## EuYBiAuO$_{6}$(210) surface (space group P$\bar{1}$)
r2SCAN meta-GGA results
E$_{vac}$ − E$_{VBM}$: 5.45 eV

## SiI4 (space group I-42m), (101) surface
r2SCAN meta-GGA results
E$_{vac}$ − E$_{VBM}$: 6.55 eV